Computed values

Compound; Symmetry; System; Functional; Remark; Result
Ge7Si6C; R3m; -; MACE-MPA-0 (machine-learned potential); -; "shear modulus (Hill average) 39.35 GPa; Young's modulus (Hill average) 100.5 GPa; elastic constant C11 136.9 GPa; elastic constant C12 51.96 GPa; elastic constant C13 39.50 GPa; elastic constant C33 139.9 GPa"
Pd4In3Sb; Cmmm; on the lattice of Au4In3Sb; PBEsol; doubtful; density of states within about 0.2 eV of the Fermi level 0.560 states/eV per atom
RbLi2AsCl6; R-3; -; PBEsol; doubtful; hole mass (harmonic mean over directions) 3.514 m_e
NiCuF6; R-3; -; r²SCAN; doubtful; "density of states within about 0.2 eV of the Fermi level 0.328 states/eV per atom; spin polarisation near the Fermi level -100 %; largest spin moment on one atom 1.005 μB"
Fe3GaZn2; P4/mmm; -; r²SCAN; -; theoretical band gap 0.00 eV
2H-copper aluminum oxide; P63/mmc; +1.5% biaxial strain in the (10-10) plane; rigid-ion Morse (force field); -; "energy relative to the unstrained cell 7.038 meV/atom; mean in-plane stress, positive in tension 7.358 GPa"
LiLuS2; R-3m; -; PET-OMat-S (machine-learned potential); without LO-TO splitting; highest zone-center phonon 286 cm⁻¹
Al8N2P4SbAs; Fmm2; +1.5% uniaxial strain along [001]; HSE06; -; theoretical band gap 0.65 eV